DFT results

Task: estimate the r²SCAN+D3(BJ) result for a neutral In vacancy defect (next to 1 Ga, 4 In and 7 Mg) in GaIn5Mg4 (space group P-1) (30-atom cell, μi = μi(pure element)) (remark: doubtful: it includes the strain energy of another functional's geometry).
Answer: formation energy 0.81 eV

Task: estimate the DFT-HSE06 result for neutral Ti on the Zn site in ZnNbTi2 (space group I4/mmm) (36-atom cell, μi = μi(pure element)) (remark: doubtful: it includes the strain energy of another functional's geometry).
Answer: formation energy 0.76 eV

Task: estimate the r²SCAN+rVV10 result for a neutral In vacancy in Ca3Mg3In2 (space group P-62m) (24-atom cell, from the pure elements) (remark: doubtful: it includes the strain energy of another functional's geometry).
Answer: formation energy 1.47 eV

Task: estimate the r²SCAN+rVV10 result for a neutral F vacancy defect (site 2 of 3) in PdF5 (space group C2/c) (36-atom host supercell, Pd-rich regime).
Answer: formation energy -0.02 eV

Task: estimate the DFT-r2SCAN result for neutral Zn on the Pt site in Zn5PtY2 (space group P21/m) (32-atom cell, μi = μi(pure element)).
Answer: formation energy 1.49 eV

Q: What does r²SCAN+SOC give for neutral Cd on the P site in CdPt5P (space group P4/mmm) (28-atom cell, μi = μi(pure element)) (remark: doubtful: it includes the strain energy of another functional's geometry)?
A: The formation energy is 3.38 eV.

Q: What does r²SCAN+rVV10 give for a neutral Cr-on-Al antisite in MnCrAlO4 (space group Imma) (28-atom cell, from the pure elements)?
A: The formation energy is 2.12 eV.

Q: What does DFT-r2SCAN give for a neutral Ge vacancy (5-fold site) in Ba2Pt4NiGe3 (space group P-4m2) (30-atom cell, from the pure elements)?
A: The formation energy is 1.37 eV.

Task: estimate the DFT-r2SCAN result for a neutral Co vacancy in LiZrCoGe (space group F-43m) (32-atom cell, from the pure elements).
Answer: formation energy 2.07 eV

Task: estimate the DFT-HSE06 result for a neutral Si vacancy (site 3 of 6) in SnGeSi6 (space group Pmm2) (32-atom cell, from the pure elements) (remark: doubtful: it includes the strain energy of another functional's geometry).
Answer: formation energy 2.26 eV

Task: estimate the DFT-HSE06 result for a neutral S vacancy defect (next to 4 Cd) in Cd3MgS2Se2 (space group Amm2) (32-atom cell, μi = μi(pure element)).
Answer: formation energy 2.93 eV

Q: What does DFT (LDA) give for a neutral Al vacancy defect (site 3 of 3) in Al4GaB3P8 (space group Cm) (32-atom cell, μi = μi(pure element)) (remark: doubtful: it includes the strain energy of another functional's geometry)?
A: The formation energy is 2.69 eV.

Q: What does DFT-HSE06 give for a neutral Pd vacancy (8-fold site) in Sc2ZrPd3 (space group P4/mmm) (24-atom cell, from the pure elements) (remark: doubtful: it includes the strain energy of another functional's geometry)?
A: The formation energy is 2.67 eV.

Task: estimate the PET-OMat-S (machine-learned potential) result for neutral Fe on the Al site in Al2FeMn (space group Fm-3m) (32-atom cell, μi = μi(pure element)).
Answer: formation energy 0.63 eV

Q: What does MACE-MPA-0 (machine-learned potential) give for a neutral Nb vacancy (8-fold site) in Nb8Pd (space group I4/mmm) (27-atom cell, Pd-rich)?
A: The formation energy is 2.18 eV.

Task: estimate the DFT-r2SCAN result for neutral As on the Al site (next to 2 As and 2 Sb) in Al3InAs2Sb2 (space group P-4m2) (32-atom cell, μi = μi(pure element)).
Answer: formation energy 2.04 eV